Formula, Symmetry, Case, Method, Remark, Result
initially clean TiO2-terminated tetragonal SrTiO3(001) slab with 5.0 HF per square nanometre adsorbed, -, "removal of one surface atom as TiF4(g), 1.21 nm² cell", r2SCAN+rVV10, "not checked against measurements; a rebuilt layer, which a real surface needn't reach; an upper bound", "removal energy at the easiest site found, with any ligands taken from the surface 6.14 eV"
HfZrO4, Pc, "W_Hf-N_O complex, polar orthorhombic phase, Hf and Zr in alternate (001) planes, charge -1, spin 1, on the O site with 2 Hf and 2 Zr at a mean 2.19 Å, about C1 symmetry, nucleus: Zr with 7 O at 2.04 to 2.25 Å, 3.44 Å from the atom with the most spin", PBEsol on HSE06 geometries, hardly checked against measurements for such a metal; the isotropic part is numerically unsure by about 3 MHz; the isotropic part lacks core polarization, isotropic hyperfine parameter a for zirconium-91 -6.99 MHz
α-cristobalite SiO2(101) with 4.9 single silanols per nm², -, "band of the Hf-O stretch of O bonded to Hf and O (mixed with the bend of OH bonded to Hf and Si; 2 modes per cell) at the reacting site after the step O-HfCl3* + H2O2 → O-HfCl2(OOH)* + HCl (earlier: HfCl4 binds at O-H and loses Cl as HCl), 1.6 nm² cell", rev-vdW-DF2, the product may have lower forms, average interatomic distance in the bonds that stretch 2.058 Å
β-Si3N4 (0001) surface without adsorbates, -, "surface N atom (bonded to 2 Si, and to Ga of the adsorbate; 0.3 Å below the adsorbate-free surface's top heavy atom; one of 3 alike) beside reacted GaEt3 (split into C2H5Ga (on N) and 2 × C2H5 (on Si)), coverage 0.67 per nm²", r2SCAN+rVV10, "the surface is metastable, as it has a lower form; other products may be lower", shortest N–Si bond 1.71 Å; longest N-Si bond distance 1.74 Å; substrate–adsorbate bond distance d(N–Ga) 2.01 Å
amine-functionalized monoclinic HfO2(001) bearing 3.8 bridging NH2 and 3.8 bridging OH groups per square nanometer, -, "O atom (in C7H5CoO2; bonded to C, and to 2 Hf of the surface) of reacted CoCp(CO)2 (turned into C7H7CoNO2 (with NH2 from the slab, on Hf)), coverage 0.95 per nm²", r2SCAN ΔSCF on r2SCAN+rVV10 geometries, "its lab check passed, but had no case like this; the surface is metastable, as it has a lower form; other products may be lower", initial-state part of BE(O 1s) − BE(substrate O 1s) 1.07 eV
reaction Cu(hfac)2(g) + 2 Al(CH3CH(CH2)CH3)3(g) → CuAl2(s) + 4/7 Hhfac(g) + 6/7 CF2CCHCCF(g) + 6 CH3C(CH2)CH3(g) + 20/7 CO(g) + 6 HF(g), -, "Hhfac: hexafluoroacetylacetone (enol), hfac: hexafluoroacetylacetonate", rev-vdW-DF2, "this method missed its lab check, putting depositions too far uphill", "reaction energy (electronic) 7.39 eV; free energy change of the reaction at 200 °C, 1 bar of each gas -3.75 eV; free energy change of the reaction at 300 °C, 1 bar of each gas -5.88 eV; free energy change of the reaction at 400 °C, 1 bar of each gas -8.00 eV"
zinc-blende ZnSe, F-43m, "As on Se's site, net spin 1 μB at charge 0 and 0 μB at charge -1", HSE06, "the carrier changes its orbital on the way; such barriers missed their lab check, and real ones can be far lower", "electron capture barrier Eb (classical, CCD, initial charge state q = 0) 0.72 eV; Marcus activation energy for electron capture by the defect in charge state 0 1.45 eV; Marcus barrier for valence-band hole capture by the -1 charge state 0.03 eV"
"loss of one H atom from adsorbed H2O to the Ir(211) surface, leaving OH* and H*, at a CH2CHCH2 precoverage of 1.8 per nm²", -, 1.09 nm² cell, optB88-vdW//rev-vdW-DF2, the same calculation in rev-vdW-DF2 missed its lab check on clean surfaces' barriers, "activation energy (Ea) relative to the adsorbed reactant state 0.48 eV; reverse Ea relative to isolated adsorbed products 1.22 eV; TS energy shift, covered minus clean surface, gas-referenced -0.01 eV"
transition state of the gas-phase silylation WH2Cp2 + Si2Cl6 → WH(SiCl3)Cp2 + SiHCl3, -, singlet path, ωB97X-D3(BJ), -, r_W–H (breaking bond) 1.72 Å; W-H Mayer bond order (breaking bond) 0.52; breaking Si-Si bond distance 2.99 Å; Mayer bond order of the breaking Si-Si bond 0.46; r(W–Si) for the bond being formed 2.57 Å; Mayer bond order of the forming W-Si bond 0.85
the gas-phase abstraction Co(tmeda)Cl2 + CH3 → Co(CH3N(CH2)CH2CH2N(CH3)CH3)Cl2 + CH4, -, tmeda: tetramethylethylenediamine, PW6B95-D3(BJ)//ωB97X-D3(BJ), the same calculation in ωB97M-V missed its lab check on activation energies; spin-contaminated, activation enthalpy ΔH‡ at 298 K for the triplet pathway from isolated reactants 34.8 kJ/mol
N2O* → N2* + O* on ethylbenzene-precovered Mo(110) (1.7 molecules/nm²), -, "1.75 nm² cell, PhEt: ethylbenzene", rev-vdW-DF2, "this method missed its lab check on clean surfaces' barriers; it may split as it lands; the layer rearranges into a higher form than its reference, and a lower one may exist; the search may have missed a lower arrangement of the layer; no saddle was found on the path", "top of the proposed energy profile, referenced to the adsorbed reactant 0.11 eV"
reaction Si3H8* → SiH3SiHSiH3* + H* on Si-terminated MnP-type RhSi(011) (axes b < a < c) precovered with 4.4 CH2CHCH2 per nm², -, 1.58 nm² cell, harmonic transition-state theory on RPBE//rev-vdW-DF2, "the layer rearranges into a higher form than its reference, and a lower one may exist; a pose with a barely broken bond is lower; an adsorbed state may be short-lived; the saddle has no imaginary mode on a rigid slab; the barrier may be too low, as DFT didn't follow the whole path", log10 of the reverse reaction rate per site in s⁻¹ at unit coverages and 300 °C 7.2
hexagonal La2O3, P-3m1, "O_i-Hf_La complex, charge +2, spin 1/2, about C1 symmetry, nucleus: La with 7 O at 2.32 to 2.73 Å, 2.65 Å from the atom with the most spin", DD-PBE0 on HSE06 geometries, -, N↑ − N↓ in the atom's Voronoi cell 0.009 electrons
amorphous In-Ga-Zn oxide (In:Ga:Zn = 1:4:1), -, "In atom (bonded to 6 O; to 5 O without the defect; 3.77 Å from the defect) at interstitial H (charge -1; as H on metal; nearest metals Ga at 1.8 Å, In at 1.9 Å, Ga at 2.8 Å, Ga at 3.0 Å and Zn at 3.2 Å)", LAK on r2SCAN geometries, "such values missed their lab check, which had only other elements; a learned potential made the glass; usually not the lowest form at this charge", quadrupole coupling constant C_Q of ¹¹⁵In 422 MHz
ZnO, -, "V_Zn-N_O complex, net spin 1 μB at charge 0 and 2 μB at charge -1, in a metastable form at charge 0", HISS, "one charge is never the lowest (negative U); may be a broken-symmetry spin state; such barriers missed their lab check, and real ones can be far lower", Marcus activation energy for electron capture by the defect in charge state 0 0.36 eV; Marcus barrier for valence-band hole capture by the -1 charge state 0.02 eV
Cu, Fm-3m, "ordered Cr-for-Cu substitution (1 per 16 Cu sites), neutral Cu15Cr cell of symmetry Im-3m, in tension along [110], other stresses relaxed", r2SCAN, -, total magnetization per 16-atom cell under 0% tensile strain 4.14 μ_B; total magnetization per 16-atom cell under 1% tensile strain 4.15 μ_B; total magnetization per 16-atom cell under 2.5% tensile strain 4.16 μ_B; total magnetization per 16-atom cell under 5% tensile strain 4.17 μ_B; total magnetization per 16-atom cell under 6.2% tensile strain 4.18 μ_B; total magnetization per 16-atom cell under 7.5% tensile strain 4.18 μ_B
AlN, -, "Zn_Al-Mg_Al complex, charge 0, spin 1, about Cs symmetry, nucleus: N with 2 Al at 1.88 Å, 1 Mg at 2.06 Å and 1 Zn at 2.06 Å, with the most spin", HSE06, -, ¹⁴N isotropic hyperfine coupling constant 7.58 MHz; ¹⁴N anisotropic hyperfine constant b (A∥ = a + 2b) 13.8 MHz; ¹⁴N quadrupole coupling constant e²qQ/h 5.44 MHz; electric field gradient asymmetry parameter 0.01; N↑ − N↓ in the atom's Voronoi cell 0.654 electrons; Ns↑ − Ns↓ in the atom's PAW sphere 0.014 electrons
"fluorinated α-Al2O3(0001), with 10.2 F per nm²", -, "reaction Al(NMe3)* + NMe3(g) → Al(NMe3)2* at a top Al atom (originally bonded to 3 F and 3 O), in a rebuilt form of the surface, 1.37 nm² cell", ωB97M-V//r2SCAN+rVV10, "not checked against measurements; a state may be metastable; the surface has many rebuilt forms, and lower ones may exist", reaction energy of ligand uptake -0.40 eV
Ru, P63/mmc, "C-Cl pair, with C interstitial and Cl substituting off-center for Ru,, 96-site supercell, 2.46 Å apart, sharing no host neighbours, C beside 5 Ru, Cl beside 3 Ru", PBEsol on rescaled r2SCAN geometries, "not checked against measurements; may include binding to the vacancy beside Cl; the interaction reaches far, so further shells and periodic images may matter", binding energy of the complex (positive if association is favoured) 0.556 eV
single C atom with free-standing graphene containing one Stone-Wales defect, -, -, r2SCAN+rVV10, r2SCAN+rVV10 missed the one such barrier measured; bonds of the sheet break open; changing places with one of the sheet's atoms may be far easier, "E(TS) − E(sheet) − E(free atom) for passage through the sheet -3.10 eV; saddle-point energy for passage through the sheet, relative to the pristine-sheet adatom -2.10 eV"
C-type Y2O3, -, "N_O-Ge_Y complex, charge -1, spin 1/2, on the Y site with 6 O at a mean 2.28 Å, about C1 symmetry, nucleus: N with 1 Ge at 1.82 Å and 3 Y at 2.30 to 2.41 Å, part of the defect, 1.82 Å from the atom with the most spin", DD-PBE0 on HSE06 geometries, this charge is never the stable one, ¹⁴N isotropic hyperfine coupling constant 24.5 MHz; ¹⁴N anisotropic hyperfine constant b (A∥ = a + 2b) 8.37 MHz; ¹⁴N quadrupole coupling constant e²qQ/h 2.22 MHz; N↑ − N↓ in the atom's Voronoi cell 0.160 electrons
the reaction CH2CC* → CHCC* + H* on Al-terminated NiAl(100), -, -, RPBE//rev-vdW-DF2, not checked against measurements, reaction energy at infinite separation of the adsorbed species -0.11 eV
gas-phase DI process e⁻ + InCl2(NC4H8) → InCl(NC4H8)⁺ (weakly associated fragments) + Cl + 2e⁻, -, ligand: pyrrolidino, CCSD(T)//ωB97X-D3(BJ), not checked against measurements, minimum energy thermochemically required for the reaction at 0 K 8.57 eV
the gas-phase oxidative addition Ru(tmm)(CO)2 + H2S → RuH(tmm)(SH)(CO)2, -, tmm: trimethylenemethane, PBE0-D3(BJ)//ωB97X-D3(BJ), "the same calculation in ωB97M-V missed its lab check on transition metals' reaction enthalpies; a species has a lower, rearranged form; a species is a high-lying triplet, not what would really form", ΔH of reaction at 298 K 66.3 kJ/mol